formula  symmetry  case  functional  remark  result
scandium trialuminide  -  open step edge parallel to [11-2] between (111) terraces, L12 structure, unreconstructed, one layer high, from the vicinal (243) surface with terraces 8.6 Å wide, lowest-energy edge termination in PBEsol at midway chemical potentials, whose least coordinated atom is Sc with 6 neighbours, with 0.33 more Sc atoms per period than the crystal and its terraces would have  RPBE on rescaled PBEsol geometries  the same calculation in r2SCAN+rVV10 missed its lab check  formation energy per step period at the center of the chemical potential range bounded by the pure elements 1135 meV; ledge energy per unit length at the centre of the chemical potential window set by the pure elements 112.0 meV/Å; step formation energy per period in the Al-rich limit (μ_Al of pure Al) 1425 meV; step formation energy per period in the Sc-rich limit (μ_Sc of pure Sc) 846 meV
nickel disilicide  -  A-type step on the (111) surface, fluorite structure, unreconstructed, terraces terminated by a complete Si-Ni-Si trilayer, single-layer step, from vicinal (113) with terrace width 5.5 Å, third most stable edge termination in PBEsol at mid-range chemical potentials, lowest-coordinated atom 4-fold Ni, Si deficit of 1 per period relative to bulk plus terraces  PBEsol  the same calculation in r2SCAN+rVV10 missed its lab check  formation energy per step period at the center of the chemical potential range bounded by the pure elements 1050 meV; ledge energy per unit length at the centre of the chemical potential window set by the pure elements 275.5 meV/Å; step formation energy per period in the Ni-rich limit (μ_Ni of pure Ni) 712 meV; step formation energy per period in the Si-rich limit (μ_Si of pure Si) 1388 meV
nickel monoaluminide  No. 221  step (edge ∥ [011]) on the (100) surface (Al termination), vicinal (3 -1 1), 6.1 Å terraces, step height one layer, no reconstruction, lowest-energy PBEsol edge termination at mid-range μ, minimum edge CN = 7 on Al, Al deficit of 1 per period vs. bulk plus terraces  LDA on rescaled PBEsol geometries  the same calculation in r2SCAN+rVV10 missed its lab check  formation energy per step period at the center of the chemical potential range bounded by the pure elements 487 meV; ledge energy per unit length at the centre of the chemical potential window set by the pure elements 121.3 meV/Å; step formation energy per period in the Ni-rich limit (μ_Ni of pure Ni) -223 meV; step formation energy per period in the Al-rich limit (μ_Al of pure Al) 1196 meV
ruthenium metal  No. 194  step edge parallel to [-12-10] between (10-10) terraces, (20-21) vicinal slab, no reconstruction, step height 1 layer, terrace width 8.5 Å, short first interlayer spacing on the terrace, second-lowest-energy step-edge termination (PBEsol), minimum coordination number 6 at Ru  r2SCAN+rVV10 on rescaled PBEsol geometries  this method missed its lab check  ledge formation energy per edge repeat unit 757 meV; formation energy per unit length of step edge 280.4 meV/Å
titanium mononitride  No. 225  close-packed B-type step (triangular microfacet) on the N-terminated (111) surface, unreconstructed monolayer-high step on vicinal (331) with 6.0 Å wide terraces, second most favorable edge termination in PBEsol at the midpoint of the chemical potential range, 2-fold N as its least coordinated atom, 0.33 extra N atoms per step repeat over bulk plus terraces  PBEsol  the same calculation in r2SCAN+rVV10 missed its lab check; may include a rearrangement that the flat terrace's cell can't make; the unreconstructed terrace may be unstable against steps  formation energy per step period at the center of the chemical potential range bounded by the pure elements 2252 meV; ledge energy per unit length at the centre of the chemical potential window set by the pure elements 756.3 meV/Å; step formation energy per period in the Ti-rich limit (μ_Ti of pure Ti) 2900 meV; step formation energy per period in the N-rich limit (μ_N of pure N) 1604 meV
molybdenum  No. 229  [0-11] step (for a miscut toward (100)) on the (211) surface, one atomic layer in height, derived from (833) without reconstruction, steps separated by terraces of width 9.9 Å  PBEsol  the same calculation in r2SCAN+rVV10 missed its lab check; depends on the convention for the terraces' area, here their perpendicular projection  ledge formation energy per edge repeat unit 465 meV; formation energy per unit length of step edge 105.1 meV/Å
molybdenum disilicide  -  step edge parallel to [001] between (110) terraces, C11b structure, unreconstructed, one layer high, from the vicinal (310) surface with terraces 4.5 Å wide  LDA on rescaled PBEsol geometries  the same calculation in r2SCAN+rVV10 missed its lab check  ledge formation energy per edge repeat unit 1507 meV; formation energy per unit length of step edge 193.4 meV/Å
rhodium metal  No. 225  step edge parallel to [011] between (100) terraces, one atomic layer in height, derived from (3 -1 1) without reconstruction, steps separated by terraces of width 4.0 Å  RPBE on rescaled PBEsol geometries  the same calculation in r2SCAN+rVV10 missed its lab check  ledge formation energy per edge repeat unit 180 meV; formation energy per unit length of step edge 66.3 meV/Å
cobalt disilicide  -  open step edge parallel to [11-2] between (111) terraces, fluorite structure, unreconstructed, terraces terminated by a complete Si-Co-Si trilayer, single-layer step, from vicinal (132) with terrace width 7.5 Å, third most stable edge termination in PBEsol at mid-range chemical potentials, lowest-coordinated atom 4-fold Co, Si deficit of 1 per period relative to bulk plus terraces  PBEsol  the same calculation in r2SCAN+rVV10 missed its lab check  formation energy per step period at the center of the chemical potential range bounded by the pure elements 2203 meV; ledge energy per unit length at the centre of the chemical potential window set by the pure elements 338.6 meV/Å; step formation energy per period in the Co-rich limit (μ_Co of pure Co) 1766 meV; step formation energy per period in the Si-rich limit (μ_Si of pure Si) 2641 meV
ruthenium aluminide  No. 221  step edge parallel to [1-10] between (110) terraces, stepped (3 3 -1) surface, terraces 8.9 Å across, non-reconstructed one-layer step, edge termination of second-lowest PBEsol formation energy with chemical potentials halfway between their limits, most undercoordinated atom Ru (7 neighbors), depleted in Al by 0.5 atoms per repeat length relative to bulk and terraces  r2SCAN+rVV10 on rescaled PBEsol geometries  this method missed its lab check; run without spin, though a magnetic state lies lower  formation energy per step period at the center of the chemical potential range bounded by the pure elements 1646 meV; ledge energy per unit length at the centre of the chemical potential window set by the pure elements 390.4 meV/Å; step formation energy per period in the Ru-rich limit (μ_Ru of pure Ru) 1296 meV; step formation energy per period in the Al-rich limit (μ_Al of pure Al) 1996 meV
tungsten disilicide  -  step edge parallel to [3-31] between (110) terraces, C11b structure, unreconstructed, one layer high, from the vicinal (3 2 -3) surface with terraces 5.7 Å wide  RPBE on rescaled PBEsol geometries  the same calculation in r2SCAN+rVV10 missed its lab check  ledge formation energy per edge repeat unit 899 meV; formation energy per unit length of step edge 113.4 meV/Å
Ir  Fm-3m  step along [011] on the (100) surface, unreconstructed, one layer high, from the vicinal (11 -1 1) surface with terraces 14.9 Å wide  r2SCAN+rVV10 on rescaled PBEsol geometries  this method missed its lab check; not converged with the slab's thickness or the k-mesh  ledge formation energy per edge repeat unit 207 meV; formation energy per unit length of step edge 76.0 meV/Å
tungsten  No. 229  step edge parallel to [1-11] between (110) terraces, one atomic layer in height, derived from (4 3 -1) without reconstruction, steps separated by terraces of width 9.0 Å  RPBE on rescaled PBEsol geometries  the same calculation in r2SCAN+rVV10 missed its lab check  ledge formation energy per edge repeat unit 481 meV; formation energy per unit length of step edge 173.7 meV/Å
tantalum metal  No. 229  step edge parallel to [001] between (110) terraces, one atomic layer in height, derived from (320) without reconstruction, steps separated by terraces of width 11.6 Å  RPBE on rescaled PBEsol geometries  the same calculation in r2SCAN+rVV10 missed its lab check  ledge formation energy per edge repeat unit 386 meV; formation energy per unit length of step edge 115.7 meV/Å
copper  No. 225  close-packed step with a triangular microfacet (type B) between (111) terraces, one atomic layer in height, derived from (553) without reconstruction, steps separated by terraces of width 9.5 Å  PBEsol  the same calculation in r2SCAN+rVV10 missed its lab check  ledge formation energy per edge repeat unit 301 meV; formation energy per unit length of step edge 119.2 meV/Å